Q: What does LAK on r2SCAN geometries give for an O atom (bonded to 4 In; 3.66 Å from the defect) at interstitial H (charge +1; as a hydroxyl; nearest metals In at 2.4 Å, In at 2.4 Å, In at 2.8 Å, In at 2.9 Å and In at 2.9 Å) in amorphous In-Ga oxide (In:Ga = 3:1) (remark: such values missed their lab check; a learned potential made the glass; the sign means little, as η is near 1)?
A: The ¹⁷O quadrupole coupling constant (C_Q) is -1.64 MHz.

Task: estimate the r²SCAN result for an O atom (bonded to 2 In and 2 Ga at 1.94 to 2.33 Å) in amorphous 2:3:1 indium-gallium-zinc oxide (melt-quench model no. 4, without defects) (remark: such values missed their lab check; a learned potential made the glass).
Answer: ¹⁷O quadrupole coupling constant (C_Q) 2.27 MHz and asymmetry parameter η of the electric field gradient tensor 0.54

Q: What does r²SCAN give for an O atom (bonded to 4 Ga; to 3 Ga without the defect; 2.65 Å from the defect) at an O vacancy holding two H (charge 0; as two H on metals; the missing O was bonded to 3 Ga; nearest metals Ga at 1.8 Å, Ga at 2.1 Å, Ga at 2.2 Å, Zn at 3.4 Å and Ga at 3.5 Å) in gallium zinc oxide (amorphous, 2 Ga per 1 Zn) (remark: such values missed their lab check; a learned potential made the glass)?
A: The ¹⁷O quadrupole coupling constant (C_Q) is 4.11 MHz and the asymmetry parameter η of the electric field gradient tensor is 0.43.

Q: What does r²SCAN give for an O atom (bonded to 3 Ga at 1.82 to 2.00 Å) (the 3rd highest in coupling of 3 such) in amorphous Ga2O3 (melt-quench model no. 8, without defects) (remark: such values missed their lab check; a learned potential made the glass)?
A: The ¹⁷O quadrupole coupling constant (C_Q) is 4.68 MHz and the asymmetry parameter η of the electric field gradient tensor is 0.56.

Task: estimate the r²SCAN result for an O atom (bonded to 4 Zn; 3.16 Å from the defect) at an O vacancy with one H 4.1 Å away (charge -1; as H on metal; the missing O was bonded to 1 In and 3 Zn; the metals nearest to the vacant site are In at 1.4 Å, Zn at 1.8 Å, Zn at 2.1 Å, Zn at 2.7 Å and Zn at 3.3 Å) in indium zinc oxide (amorphous, 1 In per 3 Zn) (remark: such values missed their lab check; a learned potential made the glass; it may ionize in a larger cell; metals trap two of the electrons, and in HSE06 such forms are almost never as stable as charge +1).
Answer: ¹⁷O quadrupole coupling constant (C_Q) 1.81 MHz and asymmetry parameter η of the electric field gradient tensor 0.69

Q: What does r²SCAN give for an O atom (bonded to 1 In, 1 Ga and 2 Zn; 3.25 Å from the defect) at an O vacancy holding one H (charge +1; as H on metal; the missing O was bonded to 1 In and 3 Zn; nearest metals Zn at 1.8 Å, Zn at 1.8 Å, Zn at 2.0 Å, In at 2.4 Å and Ga at 3.6 Å) in amorphous 1:1:4 indium-gallium-zinc oxide (remark: such values missed their lab check; a learned potential made the glass)?
A: The ¹⁷O quadrupole coupling constant (C_Q) is 2.75 MHz and the asymmetry parameter η of the electric field gradient tensor is 0.52.

Task: estimate the HSE06 on r2SCAN geometries result for an O atom (bonded to 1 In and 2 Ga; to 1 In, 2 Ga and 1 Zn without the defect; 2.00 Å from the defect) at an O vacancy (charge 0; the missing O was bonded to 2 Ga and 2 Zn; nearest metals Ga at 1.3 Å, Zn at 1.8 Å, Zn at 2.0 Å, Ga at 2.4 Å and Ga at 3.2 Å) in amorphous 1:2:1 indium-gallium-zinc oxide (remark: such values missed their lab check; a learned potential made the glass; includes a lasting rearrangement of the glass).
Answer: ¹⁷O quadrupole coupling constant (C_Q) 5.59 MHz

Task: estimate the r²SCAN result for an O atom (bonded to 3 Ga; 3.81 Å from the defect) at an O vacancy holding one H (charge -1; as H on metal; the missing O was bonded to 2 Ga and 2 Zn; nearest metals Zn at 1.6 Å, Ga at 1.8 Å, Ga at 2.1 Å, Zn at 2.2 Å and Ga at 3.2 Å) in gallium zinc oxide (amorphous, 5 Ga per 1 Zn) (remark: such values missed their lab check; a learned potential made the glass; metals trap two of the electrons).
Answer: ¹⁷O quadrupole coupling constant (C_Q) 5.64 MHz and asymmetry parameter η of the electric field gradient tensor 0.50

Task: estimate the r²SCAN result for an O atom (bonded to 2 In and 2 Ga at 1.94 to 2.27 Å) in amorphous 3:2:1 indium-gallium-zinc oxide (melt-quench model no. 4, without defects) (remark: such values missed their lab check; a learned potential made the glass).
Answer: ¹⁷O quadrupole coupling constant (C_Q) 1.86 MHz and asymmetry parameter η of the electric field gradient tensor 0.27

Task: estimate the r²SCAN result for an O atom (bonded to 3 Ga; 3.48 Å from the defect) at an O vacancy holding two H (charge 0; as two H on metals; the missing O was bonded to 3 Ga; nearest metals Ga at 1.9 Å, Ga at 2.0 Å, Ga at 2.1 Å, Ga at 3.7 Å and Ga at 3.9 Å) in indium gallium oxide (amorphous, 1 In per 5 Ga) (remark: such values missed their lab check; a learned potential made the glass).
Answer: ¹⁷O quadrupole coupling constant (C_Q) 5.20 MHz and asymmetry parameter η of the electric field gradient tensor 0.56

Q: What does LAK on r2SCAN geometries give for an O atom (bonded to 4 In; 3.20 Å from the defect) at interstitial H (charge -1; as a hydroxyl; nearest metals In at 2.5 Å, In at 2.6 Å, In at 2.6 Å, Ga at 2.7 Å and Zn at 3.0 Å) in amorphous In-Ga-Zn oxide (In:Ga:Zn = 5:1:3) (remark: such values missed their lab check; a learned potential made the glass; it may ionize in a larger cell; metals trap two of the electrons, and in HSE06 such forms are almost never as stable as charge +1)?
A: The ¹⁷O quadrupole coupling constant (C_Q) is 1.50 MHz.

Q: What does HSE06 on r2SCAN geometries give for an O atom (bonded to 1 In and 3 Zn; 2.56 Å from the defect) at an O vacancy (charge +2; the missing O was bonded to 1 Ga and 3 Zn; nearest metals Zn at 2.3 Å, Zn at 2.5 Å, Zn at 2.6 Å, Ga at 2.8 Å and Zn at 3.2 Å) in amorphous 1:3:6 indium-gallium-zinc oxide (remark: such values missed their lab check; a learned potential made the glass; includes a lasting rearrangement of the glass)?
A: The ¹⁷O quadrupole coupling constant (C_Q) is -1.69 MHz.

Task: estimate the HSE06 on r2SCAN geometries result for an O atom (bonded to 3 In and 1 Zn; 3.25 Å from the defect) at an O vacancy (charge 0; the missing O was bonded to 4 Zn; nearest metals Zn at 1.6 Å, Zn at 1.6 Å, Zn at 1.7 Å, Zn at 2.1 Å and Ga at 3.5 Å) in amorphous In-Ga-Zn oxide (In:Ga:Zn = 5:1:6) (remark: such values missed their lab check; a learned potential made the glass).
Answer: ¹⁷O quadrupole coupling constant (C_Q) 1.72 MHz

Q: What does r²SCAN give for an O atom (bonded to 2 In and 2 Zn; 3.37 Å from the defect) at interstitial H (charge +1; as a hydroxyl; nearest metals Zn at 2.5 Å, In at 2.6 Å, Zn at 2.6 Å, Zn at 2.6 Å and In at 3.0 Å) in indium zinc oxide (amorphous, 1 In per 2 Zn) (remark: such values missed their lab check; a learned potential made the glass; includes a lasting rearrangement of the glass)?
A: The ¹⁷O quadrupole coupling constant (C_Q) is -2.05 MHz and the asymmetry parameter η of the electric field gradient tensor is 0.62.

Task: estimate the r²SCAN result for an O atom (bonded to 4 In; 2.67 Å from the defect) at an O vacancy holding one H (charge -1; as H on metal; the missing O was bonded to 3 In and 1 Zn; nearest metals In at 1.9 Å, In at 2.1 Å, In at 2.6 Å, Zn at 2.7 Å and In at 2.9 Å) in amorphous In-Zn oxide (In:Zn = 2:1) (remark: such values missed their lab check; a learned potential made the glass; it may ionize in a larger cell; metals trap two of the electrons, and in HSE06 such forms are almost never as stable as charge +1).
Answer: ¹⁷O quadrupole coupling constant (C_Q) -1.38 MHz and asymmetry parameter η of the electric field gradient tensor 0.32

Task: estimate the HSE06 on r2SCAN geometries result for an O atom (bonded to 1 In and 3 Zn at 1.97 to 2.21 Å) in amorphous 2:1:3 indium-gallium-zinc oxide (melt-quench model no. 3, without defects) (remark: such values missed their lab check; a learned potential made the glass).
Answer: ¹⁷O quadrupole coupling constant (C_Q) -3.66 MHz

Task: estimate the HSE06 on r2SCAN geometries result for an O atom (bonded to 1 In and 2 Ga; 3.31 Å from the defect) at an O vacancy (charge +2; the missing O was bonded to 1 Ga and 2 Zn; nearest metals Ga at 2.2 Å, Zn at 2.4 Å, Zn at 2.6 Å, Ga at 3.2 Å and Ga at 3.5 Å) in amorphous In-Ga-Zn oxide (In:Ga:Zn = 1:4:1) (remark: such values missed their lab check; a learned potential made the glass; includes a lasting rearrangement of the glass).
Answer: ¹⁷O quadrupole coupling constant (C_Q) 6.13 MHz

Q: What does LAK on r2SCAN geometries give for an O atom (bonded to 1 In, 1 Ga and 2 Zn; 3.14 Å from the defect) at an O vacancy holding one H (charge -1; as H on metal; the missing O was bonded to 1 In and 2 Zn; nearest metals Zn at 1.8 Å, Zn at 2.0 Å, In at 2.1 Å, In at 3.3 Å and Ga at 3.4 Å) in amorphous 3:1:2 indium-gallium-zinc oxide (remark: such values missed their lab check; a learned potential made the glass; it may ionize in a larger cell; metals trap two of the electrons, and in HSE06 such forms are almost never as stable as charge +1)?
A: The ¹⁷O quadrupole coupling constant (C_Q) is 1.86 MHz.

Task: estimate the r²SCAN result for an O atom (bonded to 1 In and 2 Ga; 2.96 Å from the defect) at an O vacancy holding two H (charge +2; as one H on metal and a hydroxyl; the missing O was bonded to 2 In and 1 Ga; nearest metals Ga at 1.9 Å, In at 2.7 Å, Ga at 3.0 Å, Ga at 3.2 Å and In at 3.4 Å) in indium gallium oxide (amorphous, 1 In per 2 Ga) (remark: such values missed their lab check; a learned potential made the glass).
Answer: ¹⁷O quadrupole coupling constant (C_Q) 5.66 MHz and asymmetry parameter η of the electric field gradient tensor 0.17

Q: What does r²SCAN give for an O atom (bonded to 4 In; 2.92 Å from the defect) at interstitial H (charge +1; as a hydroxyl; nearest metals In at 2.6 Å, In at 2.8 Å, In at 2.8 Å, Ga at 3.3 Å and In at 3.6 Å) in indium gallium oxide (amorphous, 2 In per 1 Ga) (remark: such values missed their lab check; a learned potential made the glass)?
A: The ¹⁷O quadrupole coupling constant (C_Q) is 1.46 MHz and the asymmetry parameter η of the electric field gradient tensor is 0.08.

Task: estimate the r²SCAN result for an O atom (bonded to 2 In, 1 Ga and 1 Zn at 1.92 to 2.22 Å) in amorphous 3:1:1 indium-gallium-zinc oxide (melt-quench model no. 8, without defects) (remark: such values missed their lab check; a learned potential made the glass).
Answer: ¹⁷O quadrupole coupling constant (C_Q) 3.05 MHz and asymmetry parameter η of the electric field gradient tensor 0.52

Q: What does HSE06 on r2SCAN geometries give for an O atom (bonded to 3 In and 1 Zn; 3.06 Å from the defect) at an O vacancy (charge 0; the missing O was bonded to 2 In and 1 Zn; nearest metals In at 1.2 Å, In at 2.1 Å, Zn at 2.2 Å, Zn at 3.1 Å and In at 3.4 Å) in indium zinc oxide (amorphous, 5 In per 1 Zn) (remark: such values missed their lab check; a learned potential made the glass)?
A: The ¹⁷O quadrupole coupling constant (C_Q) is -1.56 MHz.

Task: estimate the LAK on r2SCAN geometries result for an O atom (bonded to 3 In and 1 Ga; 2.72 Å from the defect) at an O vacancy holding two H (charge +2; as one H on metal and a hydroxyl; the missing O was bonded to 3 Ga; nearest metals Ga at 1.9 Å, Ga at 2.0 Å, Ga at 2.4 Å, In at 3.3 Å and Ga at 3.3 Å) in amorphous In-Ga oxide (In:Ga = 1:1) (remark: such values missed their lab check; a learned potential made the glass).
Answer: ¹⁷O quadrupole coupling constant (C_Q) -1.56 MHz

Task: estimate the HSE06 on r2SCAN geometries result for an O atom (bonded to 3 In and 1 Ga; 2.52 Å from the defect) at an O vacancy with one H 2.1 Å away (charge -1; as H on metal; the missing O was bonded to 2 In, 1 Ga and 1 Zn; the metals nearest to the vacant site are In at 1.3 Å, In at 2.1 Å, Ga at 2.3 Å, Zn at 2.7 Å and Ga at 3.4 Å) in a-InGaZnO4 (cooling rate 3 K/ps) (remark: such values missed their lab check; a learned potential made the glass; metals trap two of the electrons, and in HSE06 such forms are almost never as stable as charge +1).
Answer: ¹⁷O quadrupole coupling constant (C_Q) -3.30 MHz

Task: estimate the HSE06 on r2SCAN geometries result for an O atom (bonded to 1 In and 3 Zn; to 1 In and 2 Zn without the defect; 3.88 Å from the defect) at an O vacancy (charge +2; the missing O was bonded to 1 In and 2 Zn; nearest metals Zn at 2.0 Å, Zn at 2.4 Å, In at 2.7 Å, Ga at 3.1 Å and Ga at 3.5 Å) in amorphous 1:1:2 indium-gallium-zinc oxide (remark: such values missed their lab check; a learned potential made the glass).
Answer: ¹⁷O quadrupole coupling constant (C_Q) -4.08 MHz

Q: What does LAK on r2SCAN geometries give for an O atom (bonded to 4 Zn; 3.55 Å from the defect) at interstitial H (charge +1; as a hydroxyl; nearest metals Zn at 2.4 Å, Zn at 2.5 Å, Zn at 2.5 Å, Zn at 2.6 Å and Zn at 2.8 Å) in amorphous Ga-Zn oxide (Ga:Zn = 1:5) (remark: such values missed their lab check; a learned potential made the glass; includes a lasting rearrangement of the glass; the sign means little, as η is near 1)?
A: The ¹⁷O quadrupole coupling constant (C_Q) is -2.38 MHz.

Task: estimate the r²SCAN result for an O atom (bonded to 3 In and 1 Zn; 3.23 Å from the defect) at an O vacancy holding one H (charge -1; as H on metal; the missing O was bonded to 3 In; nearest metals In at 2.0 Å, In at 2.1 Å, In at 2.3 Å, In at 3.1 Å and In at 3.3 Å) in amorphous In-Ga-Zn oxide (In:Ga:Zn = 4:1:1) (remark: such values missed their lab check; a learned potential made the glass; metals trap two of the electrons, and in HSE06 such forms are almost never as stable as charge +1; includes a lasting rearrangement of the glass).
Answer: ¹⁷O quadrupole coupling constant (C_Q) -2.41 MHz and asymmetry parameter η of the electric field gradient tensor 0.47

Task: estimate the HSE06 on r2SCAN geometries result for an O atom (bonded to 3 In at 2.08 to 2.15 Å) in indium zinc oxide (amorphous, 1 In per 1 Zn) (melt-quench model no. 6, without defects) (remark: such values missed their lab check; a learned potential made the glass).
Answer: ¹⁷O quadrupole coupling constant (C_Q) 5.76 MHz

Task: estimate the HSE06 on r2SCAN geometries result for an O atom (bonded to 2 Ga and 1 Zn; 3.59 Å from the defect) at an O vacancy (charge +2; the missing O was bonded to 1 Ga and 3 Zn; nearest metals Ga at 2.2 Å, Zn at 2.7 Å, Zn at 2.8 Å, Zn at 2.8 Å and Zn at 3.1 Å) in gallium zinc oxide (amorphous, 1 Ga per 1 Zn) (remark: such values missed their lab check; a learned potential made the glass; includes a lasting rearrangement of the glass).
Answer: ¹⁷O quadrupole coupling constant (C_Q) 5.48 MHz

Task: estimate the LAK on r2SCAN geometries result for an O atom (bonded to 4 Zn; 2.88 Å from the defect) at an O vacancy with one H 4.0 Å away (charge -1; as H on metal; the missing O was bonded to 4 Zn; the metals nearest to the vacant site are In at 1.9 Å, Zn at 2.0 Å, Zn at 2.0 Å, Zn at 2.0 Å and In at 3.2 Å) in indium zinc oxide (amorphous, 1 In per 5 Zn) (remark: such values missed their lab check; a learned potential made the glass; it may ionize in a larger cell; metals trap two of the electrons, and in HSE06 such forms are almost never as stable as charge +1).
Answer: ¹⁷O quadrupole coupling constant (C_Q) -1.57 MHz

Q: What does HSE06 on r2SCAN geometries give for an O atom (bonded to 1 Ga and 2 Zn at 1.81 to 1.95 Å) in gallium zinc oxide (amorphous, 1 Ga per 2 Zn) (melt-quench model no. 5, without defects) (remark: such values missed their lab check; a learned potential made the glass)?
A: The ¹⁷O quadrupole coupling constant (C_Q) is 4.56 MHz.